First-principles data

1. hexagonal ordered Sr₀.₅Ca₀.₅Au₂ in P6/mmm, no. 191, (10-12) facet, outermost layer Au, subsurface Au and SrCa: DFT (r2SCAN) directionally averaged tensile surface stress 0.5 N/m
2. tetragonal RuV₂ in I4/mmm, no. 139, (001) facet, outermost layer a half layer of Ru, subsurface V: DFT (r2SCAN) directionally averaged tensile surface stress 3.7 N/m
3. hexagonal Al₃RhY₁₀ in P6₃/mmc, no. 194, (0001) facet, outermost layer a half layer of Y, subsurface 3 Y: DFT (r2SCAN) directionally averaged tensile surface stress 0.5 N/m
4. ZrTaO4 in P21/c, (001) surface, ending in O over O and ZrTa: DFT (r2SCAN) directionally averaged tensile surface stress 1.3 N/m
5. orthorhombic Bi₅InLa₂ in Cmmm, no. 65, (110) facet, outermost layer a half layer of Bi, subsurface La: r2SCAN+rVV10 directionally averaged tensile surface stress 1.0 N/m
6. NiAs-type VP, (0001) facet, outermost layer a half layer of P, subsurface V: DFT (r2SCAN) directionally averaged tensile surface stress 1.0 N/m
7. tetragonal Ni₂SrGe₂ in I4/mmm, no. 139, (001) facet, outermost layer a half layer of Sr, subsurface Ge: DFT (r2SCAN) directionally averaged tensile surface stress 0.6 N/m
8. WBe22 in Fd-3m, (110) surface, ending in half a plane of Be over 2 Be and 5 Be: DFT (r2SCAN) directionally averaged tensile surface stress 1.8 N/m
9. rhombohedral MoLaN₃ in R3c, no. 161, (11-20) facet, outermost layer a half layer of N, subsurface a half layer of N and N: DFT (r2SCAN) directionally averaged tensile surface stress 1.5 N/m
10. MnNb2Se4 in C2/m, (100) surface, ending in half a plane of Mn over Se: DFT (r2SCAN) directionally averaged tensile surface stress 0.4 N/m
11. CaMnBi2 in P4/nmm, (001) surface, ending in half a plane of Bi over Ca: r2SCAN+rVV10 directionally averaged tensile surface stress 1.1 N/m
12. hexagonal Li₃As in P6₃/mmc, no. 194, (10-10) facet, outermost layer a half layer of Li, subsurface Li₂As: DFT (r2SCAN) directionally averaged tensile surface stress 0.6 N/m